Computed values

r2SCAN+rVV10 gives Mo3NbS3Se5 in Pm (remark: doubtful: it includes the strain energy of another functional's geometry) an E_f of -0.9 eV/atom.
PBE+D3(BJ) predicts that Sn3S2Se4 in R3 has an E_f of -0.4 eV/atom.
PET-OMat-S (machine-learned potential) gives δ′-niobium nitride in P63/mmc an E_f of -0.9 eV/atom. Experimentally, NbN (hexagonal) has a formation enthalpy of -55.9 kcal/mol, or -1.21 eV/atom (298 K).
PBE+D3(BJ) gives a free-standing 2D crystal of GaInSSe in R3m (1-layer slab) an E_f of -0.5 eV/atom.
DFT (r2SCAN) predicts that β-NaFeO2-type lithium thiogallate (remark: doubtful: it includes the strain energy of another functional's geometry) has an E_f of -1.2 eV/atom.
DFT (PBEsol) gives AuAgK4Sb2 in C2/m (remark: doubtful: it includes the strain energy of another functional's geometry) an E_f of -0.4 eV/atom.
DFT (PBE) gives NbTaHf2C4 in C2/m an E_f of -0.8 eV/atom.
DFT (PBE) predicts that ordered IrGe0.5Si0.5 in P21 has an E_f of -0.3 eV/atom.